rocksalt InN [Fm-3m, no. 225]
functional: DFT-LDA
K<sub>0</sub>: 185 GPa
measured: bulk modulus 163 GPa (rock-salt, high-pressure phase, zero-pressure value, energy-dispersive XRD)

Sn<sub>3</sub>C<sub>2</sub>Ge [P3m1, no. 156]
functional: PET-OMat-S (machine-learned potential)
K<sub>0</sub>: 74 GPa

Fe<sub>3</sub>Co<sub>2</sub>Pd [Cmmm, no. 65]
functional: PET-OMat-S (machine-learned potential)
K<sub>0</sub>: 165 GPa

cubic perovskite BaZrO<sub>3</sub>, started as R3m
functional: DFT-LDA
K<sub>0</sub>: 175 GPa